DFT results

| compound | method | tungsten-fluorine distance in the activated complex (bond being broken) [Å] | rigid-slab imaginary frequency at the first-order saddle point, given as a positive number [cm^-1] | net adsorbate charge at the transition state from Bader analysis [e] | ZPE correction to the forward barrier [eV] |
|---|---|---|---|---|---|
| WF(a) → W(a) + F(a) dissociation step on the W(110) facet | rev-vdW-DF2 | 3.23 | 19 | -0.79 | -0.02 |